At the r2SCAN meta-GGA level, Ag4Pt4ScY3 (Cm) (+3.6% uniaxial strain along [100], other dimensions held) shows a mean distance to the closest neighbouring atom of 2.821 Å, a minimum first-shell distance around Y of 2.863 Å and a maximum first-shell bond length around yttrium of 3.314 Å.

According to r2SCAN meta-GGA, KBaMo6Se6 (P-6) (on the lattice of KBaMo6Te6) has a mean distance to the closest neighbouring atom of 2.774 Å and a mean distance d_avg of the 4 nearest atoms from the Se site of 2.723 Å.

At the GGA-PBEsol level, Au2V (Cmcm) (remark: doubtful: the cell's symmetry or starting geometry may have kept it from a lower structure) shows a mean distance to the closest neighbouring atom of 2.748 Å, a minimum first-shell distance around V of 2.754 Å and a maximum first-shell bond length around vanadium of 2.836 Å.

At the r2SCAN meta-GGA level, WMoPd4 (P4/mmm) (+3% shear strain between [001] and [110]) shows a mean distance to the closest neighbouring atom of 2.716 Å, a minimum first-shell distance around Mo of 2.714 Å and a maximum first-shell bond length around molybdenum of 2.770 Å.

According to GGA-PBEsol, RuNiPt6Rh4 (P-1) (on the lattice of Rh4Co6NiRu) has a mean distance to the closest neighbouring atom of 2.494 Å and a mean distance d_avg of the 12 nearest atoms from the Pt site of 2.582 Å.

According to HSE06+D3, beta-InSe (P63/mmc) (+1.2% shear strain between [1-100] and [11-20]) has a mean distance to the closest neighbouring atom of 2.636 Å, a minimum first-shell distance around In of 2.636 Å and a maximum first-shell bond length around indium of 2.789 Å.

According to GGA-PBEsol, InFe6Ge (P4/mmm) (+1.5% shear strain between [110] and [001]) has a mean distance to the closest neighbouring atom of 2.534 Å, a minimum first-shell distance around Fe of 2.508 Å and a maximum first-shell bond length around iron of 2.671 Å.

At the r2SCAN meta-GGA level, In2IrBa (Cmcm) (+1% biaxial strain in the (001) plane, other dimensions held) shows a mean distance to the closest neighbouring atom of 2.892 Å, a minimum first-shell distance around In of 2.804 Å and a maximum first-shell bond length around indium of 3.120 Å.

According to rev-vdW-DF2, Sn3Se2Te (P-3m1) (on the lattice of Ge3Se2Te) has a mean distance to the closest neighbouring atom of 2.884 Å and an average Sn-site bond length (first coordination sphere) of 2.896 Å.

At the r2SCAN meta-GGA level, Au2Ag2Pt (Cm) (on the lattice of PtCd2Ag2) shows a mean distance to the closest neighbouring atom of 2.890 Å and a mean distance d_avg of the 12 nearest atoms from the Au site of 2.928 Å.

At the r2SCAN meta-GGA level, VLiCs2I6 (P-3m1) (+3% uniaxial strain along [0001], other dimensions held) shows a mean distance to the closest neighbouring atom of 3.077 Å, a minimum first-shell distance around Cs of 4.094 Å and a maximum first-shell bond length around cesium of 4.572 Å.

According to r2SCAN meta-GGA, Li7Rh (Fm-3m) (+2.25% shear strain between [001] and [110]) has a mean distance to the closest neighbouring atom of 2.780 Å, a minimum first-shell distance around Li of 2.780 Å and a maximum first-shell bond length around lithium of 2.825 Å.

At the GGA-PBEsol level, NaCsBr2 (P4/nmm) (on the lattice of CsAgBr2) shows a mean distance to the closest neighbouring atom of 2.896 Å and a mean distance d_avg of the 5 nearest atoms from the Na site of 2.758 Å.

According to GGA-PBEsol, MgLi2GeS4 (I-42m) (on the lattice of MgLi2SnS4) has a mean distance to the closest neighbouring atom of 2.333 Å and a mean distance d_avg of the 4 nearest atoms from the Ge site of 2.246 Å.

At the GGA-PBEsol level, Pd7Ti2 (C2/m) (on the lattice of Ti2Ni7) shows a mean distance to the closest neighbouring atom of 2.331 Å and an average Pd-site bond length (first coordination sphere) of 2.496 Å.

At the rVV10 level, Sn4VS10 (P-3m1) (on the lattice of VSn4Se10) shows a mean distance to the closest neighbouring atom of 2.637 Å and a mean distance d_avg of the 3 nearest atoms from the S site of 2.637 Å.

At the r2SCAN meta-GGA level, GaAgZr (P63/mmc) (on the lattice of ZrCuGa) shows a mean distance to the closest neighbouring atom of 2.587 Å and a mean distance d_avg of the 3 nearest atoms from the Ag site of 2.424 Å.

According to r2SCAN meta-GGA, Sn5STe4 (Imm2) (on the lattice of Ge5STe4) has a mean distance to the closest neighbouring atom of 2.892 Å and an average Sn-site bond length (first coordination sphere) of 2.987 Å.

According to r2SCAN meta-GGA, Mg2La3Sn (Cmmm) (+2.4% uniaxial strain along [010], other dimensions held) has a mean distance to the closest neighbouring atom of 3.426 Å, a minimum first-shell distance around La of 3.412 Å and a maximum first-shell bond length around lanthanum of 4.018 Å.

According to GGA-PBEsol, NaIn3As2Se2 (P-4m2) (on the lattice of CuIn3As2Se2) has a mean distance to the closest neighbouring atom of 2.562 Å and a mean distance d_avg of the 4 nearest atoms from the Na site of 2.627 Å.

According to r2SCAN meta-GGA, Pt2PdBaO6 (Cmmm) (on the lattice of SrPdPt2O6) has a mean distance to the closest neighbouring atom of 2.046 Å and a mean distance d_avg of the 8 nearest atoms from the Ba site of 2.568 Å.

At the HSE06 hybrid DFT level, SrGaSiH (P3m1) (-1.2% biaxial strain in the (10-10) plane) (remark: doubtful: two programs disagree under PBEsol) shows a mean distance to the closest neighbouring atom of 2.097 Å, a minimum first-shell distance around Ga of 1.748 Å and a maximum first-shell bond length around gallium of 1.748 Å.

According to r2SCAN meta-GGA, Ti2ZrCr2CO4 (Imm2) (on the lattice of Cr2ZrTi2CN4) (remark: doubtful) has a mean distance to the closest neighbouring atom of 2.116 Å and a mean distance d_avg of the 6 nearest atoms from the O site of 2.178 Å.

At the r2SCAN+D3(BJ) level, NbTi2S3Te3 (P3m1) (on the lattice of Hf2NbS3Te3) shows a mean distance to the closest neighbouring atom of 2.622 Å and a mean distance d_avg of the 6 nearest atoms from the Ti site of 2.624 Å.

At the r2SCAN meta-GGA level, P4SiSe8 (F-43m) (on the lattice of V4SiSe8) shows a mean distance to the closest neighbouring atom of 2.338 Å and a mean distance d_avg of the 9 nearest atoms from the P site of 2.771 Å.

At the HSE06 hybrid DFT level, SnZrS4 (P-4m2) (-3% uniaxial strain along [001], other dimensions held) shows a mean distance to the closest neighbouring atom of 2.545 Å, a minimum first-shell distance around S of 2.531 Å and a maximum first-shell bond length around sulfur of 2.589 Å.

At the r2SCAN meta-GGA level, tetragonal Ru2Sr3O7 (+5.4% shear strain between [110] and [001]) shows a mean distance to the closest neighbouring atom of 2.116 Å, a minimum first-shell distance around O of 1.968 Å and a maximum first-shell bond length around oxygen of 1.992 Å.

At the r2SCAN+rVV10 level, TeOCl4 (I4/m) (on the lattice of WOCl4) shows a mean distance to the closest neighbouring atom of 2.203 Å and an average Te-site bond length (first coordination sphere) of 1.946 Å.

At the HSE06 hybrid DFT level, GaAl7P2As6 (Pm) (+2% biaxial strain in the (100) plane, other dimensions held) shows a mean distance to the closest neighbouring atom of 2.444 Å, a minimum first-shell distance around Ga of 2.445 Å and a maximum first-shell bond length around gallium of 2.511 Å.

At the r2SCAN meta-GGA level, Pd6SbTe2 (I4mm) (+1% biaxial strain in the (001) plane, other dimensions held) shows a mean distance to the closest neighbouring atom of 2.710 Å, a minimum first-shell distance around Sb of 2.805 Å and a maximum first-shell bond length around antimony of 2.946 Å.

According to GGA-PBEsol, Co4FeW3 (I4/mmm) (on the lattice of Cr3FeCo4) has a mean distance to the closest neighbouring atom of 2.413 Å and a mean distance d_avg of the 12 nearest atoms from the W site of 2.462 Å.

According to GGA-PBEsol, GaPdRhNi (F-43m) (+2% biaxial strain in the (001) plane, other dimensions held) has a mean distance to the closest neighbouring atom of 2.601 Å, a minimum first-shell distance around Pd of 2.601 Å and a maximum first-shell bond length around palladium of 2.601 Å.